First-principles data

[HSE06] CuBeGaSe3 in Cm: calculated energy gap = 1.78 eV
[r2SCAN] NaZnGe (sodium zinc germanide) in P6_3/mmc, No. 194: calculated energy gap = 0.00 eV
[r2SCAN+rVV10] Li2CuN (lithium copper nitride) in P6_3/mmc, No. 194: atomic volume = 10.6 A^3/atom
[r2SCAN] β-CrHO2 in Pnnm, No. 58: largest local moment = 2.42 μB, μ_0M = 0.00 T, ferromagnetic stabilization energy relative to the lowest competing magnetic order = -12 meV per magnetic atom